First-principles data

r²SCAN predicts that MgZn2MnS4 [I-42m] has a mean Bader basin volume (Mg) of 6.3 Å³, a mean Bader basin volume (Zn) of 13.4 Å³, a mean Bader basin volume (Mn) of 14.1 Å³ and a mean Bader basin volume (S) of 30.0 Å³.
r²SCAN predicts that Zr2Rh3Al [P63/mmc] has a mean Bader basin volume (Zr) of 14.2 Å³, a mean Bader basin volume (Rh) of 20.9 Å³ and a mean Bader basin volume (Al) of 6.7 Å³.
r²SCAN+rVV10 predicts that Ba1 Ce1 Li1 Se3 [No. 63] has a mean Bader basin volume (Li) of 3.6 Å³, a mean Bader basin volume (Ba) of 28.0 Å³, a mean Bader basin volume (Ce) of 21.1 Å³ and a mean Bader basin volume (Se) of 38.4 Å³.
r²SCAN predicts that Ag6 Hf1 Zr1 [No. 25] has a mean Bader basin volume (Hf) of 14.6 Å³, a mean Bader basin volume (Zr) of 14.6 Å³ and a mean Bader basin volume (Ag) of 19.3 Å³.
r²SCAN predicts that AuRu(SO4)2 [P-1] has a mean Bader basin volume (Au) of 31.7 Å³, a mean Bader basin volume (Ru) of 12.0 Å³, a mean Bader basin volume (S) of 3.6 Å³ and a mean Bader basin volume (O) of 14.3 Å³.
r²SCAN+rVV10 gives C6H14Cl2N2O2Zn [No. 2] a mean Bader basin volume (N) of 12.4 Å³, a mean Bader basin volume (H) of 5.9 Å³, a mean Bader basin volume (Zn) of 11.9 Å³, a mean Bader basin volume (C) of 9.3 Å³, a mean Bader basin volume (O) of 15.2 Å³ and a mean Bader basin volume (Cl) of 33.3 Å³.
r²SCAN gives Au7 Ca2 Mg12 [No. 174] a mean Bader basin volume (Ca) of 15.4 Å³, a mean Bader basin volume (Mg) of 7.3 Å³ and a mean Bader basin volume (Au) of 46.0 Å³.
r²SCAN+rVV10 gives Be1 Cs1 Sc1 Te3 [No. 63] a mean Bader basin volume (Cs) of 38.3 Å³, a mean Bader basin volume (Be) of 3.3 Å³, a mean Bader basin volume (Sc) of 11.6 Å³ and a mean Bader basin volume (Te) of 46.7 Å³.
r²SCAN predicts that Cu1 Na3 S8 Ti3 [No. 166] has a mean Bader basin volume (Na) of 9.1 Å³, a mean Bader basin volume (Cu) of 10.9 Å³, a mean Bader basin volume (Ti) of 9.0 Å³ and a mean Bader basin volume (S) of 27.7 Å³.
r²SCAN gives Co1 Ge1 Li1 [No. 129] a mean Bader basin volume (Li) of 3.7 Å³, a mean Bader basin volume (Co) of 13.8 Å³ and a mean Bader basin volume (Ge) of 26.3 Å³.
r²SCAN+rVV10 gives Rb4PdAs2S8 [P-1] a mean Bader basin volume (Rb) of 28.2 Å³, a mean Bader basin volume (Pd) of 19.7 Å³, a mean Bader basin volume (As) of 14.6 Å³ and a mean Bader basin volume (S) of 32.8 Å³.
r²SCAN gives In1 Zn5 [No. 123] a mean Bader basin volume (Zn) of 15.3 Å³ and a mean Bader basin volume (In) of 21.4 Å³.
r²SCAN+rVV10 predicts that Cl11 La6 Pt1 [No. 12] has a mean Bader basin volume (La) of 22.3 Å³, a mean Bader basin volume (Pt) of 36.9 Å³ and a mean Bader basin volume (Cl) of 29.1 Å³.
r²SCAN gives Ge2 Pd1 Rh2 [No. 127] a mean Bader basin volume (Rh) of 15.5 Å³, a mean Bader basin volume (Pd) of 16.6 Å³ and a mean Bader basin volume (Ge) of 12.4 Å³.
r²SCAN gives Sc4GaCBi [Cmcm] a mean Bader basin volume (Sc) of 12.2 Å³, a mean Bader basin volume (Ga) of 37.7 Å³, a mean Bader basin volume (C) of 16.6 Å³ and a mean Bader basin volume (Bi) of 41.6 Å³.
r²SCAN gives Ge3 In2 Sr2 [No. 12] a mean Bader basin volume (Sr) of 20.6 Å³, a mean Bader basin volume (In) of 25.5 Å³ and a mean Bader basin volume (Ge) of 33.6 Å³.
r²SCAN gives Cu1 Pd4 Sc1 [No. 12] a mean Bader basin volume (Sc) of 9.7 Å³, a mean Bader basin volume (Pd) of 17.1 Å³ and a mean Bader basin volume (Cu) of 12.3 Å³.
r²SCAN predicts that Y3RhPt2Zn2In [Amm2] has a mean Bader basin volume (Y) of 15.1 Å³, a mean Bader basin volume (Rh) of 22.8 Å³, a mean Bader basin volume (Pt) of 28.5 Å³, a mean Bader basin volume (Zn) of 17.0 Å³ and a mean Bader basin volume (In) of 21.5 Å³.
r²SCAN predicts that X2-Sc2SiO5 [No. 15] has a mean Bader basin volume (Sc) of 8.8 Å³, a mean Bader basin volume (Si) of 2.7 Å³ and a mean Bader basin volume (O) of 14.7 Å³.
r²SCAN+rVV10 predicts that Cl2 In1 Li1 [No. 46] has a mean Bader basin volume (Li) of 3.5 Å³, a mean Bader basin volume (In) of 31.3 Å³ and a mean Bader basin volume (Cl) of 32.7 Å³.
r²SCAN gives AgMgAsO4 [I-4] a mean Bader basin volume (Ag) of 21.8 Å³, a mean Bader basin volume (Mg) of 5.3 Å³, a mean Bader basin volume (As) of 7.4 Å³ and a mean Bader basin volume (O) of 17.6 Å³.
r²SCAN predicts that Ge1 Rh1 V6 [No. 200] has a mean Bader basin volume (V) of 11.3 Å³, a mean Bader basin volume (Rh) of 20.3 Å³ and a mean Bader basin volume (Ge) of 18.4 Å³.
r²SCAN predicts that C2 Ge1 Hf4 [No. 63] has a mean Bader basin volume (Hf) of 13.9 Å³, a mean Bader basin volume (Ge) of 24.2 Å³ and a mean Bader basin volume (C) of 14.7 Å³.
r²SCAN predicts that K2ReF6 [P-3m1] has a mean Bader basin volume (K) of 18.5 Å³, a mean Bader basin volume (Re) of 11.6 Å³ and a mean Bader basin volume (F) of 14.3 Å³.
r²SCAN+rVV10 predicts that Y6AgTe5 [C2/m] has a mean Bader basin volume (Ag) of 38.1 Å³, a mean Bader basin volume (Y) of 17.2 Å³ and a mean Bader basin volume (Te) of 40.7 Å³.
r²SCAN+rVV10 gives antiperovskite La3InN [No. 221] a mean Bader basin volume (La) of 25.1 Å³, a mean Bader basin volume (In) of 43.8 Å³ and a mean Bader basin volume (N) of 15.0 Å³.
r²SCAN gives beta-CdC2O4 a mean Bader basin volume (Cd) of 15.3 Å³, a mean Bader basin volume (C) of 4.1 Å³ and a mean Bader basin volume (O) of 14.8 Å³.
r²SCAN+rVV10 predicts that Cd1 Cl6 Dy1 Tl1 [No. 163] has a mean Bader basin volume (Tl) of 32.6 Å³, a mean Bader basin volume (Dy) of 15.2 Å³, a mean Bader basin volume (Cd) of 15.9 Å³ and a mean Bader basin volume (Cl) of 33.5 Å³.
r²SCAN gives Ba1 Cd1 O8 S2 [No. 12] a mean Bader basin volume (Ba) of 25.3 Å³, a mean Bader basin volume (Cd) of 14.3 Å³, a mean Bader basin volume (S) of 3.6 Å³ and a mean Bader basin volume (O) of 16.2 Å³.
r²SCAN predicts that Ge2 Pd1 Pt2 Y1 [No. 164] has a mean Bader basin volume (Y) of 15.0 Å³, a mean Bader basin volume (Pd) of 15.6 Å³, a mean Bader basin volume (Pt) of 22.7 Å³ and a mean Bader basin volume (Ge) of 15.0 Å³.
r²SCAN gives RhPtP [F-43m] a mean Bader basin volume (Rh) of 14.9 Å³, a mean Bader basin volume (Pt) of 17.6 Å³ and a mean Bader basin volume (P) of 11.4 Å³.
r²SCAN gives Ga2 In1 Ni9 [No. 123] a mean Bader basin volume (Ni) of 11.5 Å³, a mean Bader basin volume (In) of 13.9 Å³ and a mean Bader basin volume (Ga) of 11.0 Å³.